{"compound": "TaWMo2S8", "space_group": "P3m1, #156", "system": "point defect Ta_Mo^0 (site 1 of 2), 36-atom simulation cell", "method": "optB88-vdW", "density of states within about 0.4 eV of the Fermi energy [states/eV per atom]": 0.288}
{"compound": "La3Si3Sb", "space_group": "P-6m2, #187", "system": "point defect Si_Sb^0, 28-atom simulation cell", "method": "LDA", "density of states within about 0.4 eV of the Fermi energy [states/eV per atom]": 0.530}